First-principles data

[RPBE//rev-vdW-DF2] the reaction C6H6* + O* → cyclo[CCHCHCHCHCH]* + OH* on Ru(0001): activation barrier from the separately adsorbed reactants = 1.84 eV
[rev-vdW-DF2] elementary step cyclo[C(CHCH)CCHCHCHCH]* + O* -> cyclo[C(CHCH)CCCHCHCH]* + OH* on the Mo(321) surface (remark: this method missed its lab check): activation barrier from the separately adsorbed reactants = 1.05 eV
[RPBE//rev-vdW-DF2] reaction Rh(cod)* + O* → Rh(cyclo[CH2CH2CHCHCH2CHCHCH])* + OH* on Rh(111), cod: 1,5-cyclooctadiene: activation barrier from the separately adsorbed reactants = 1.44 eV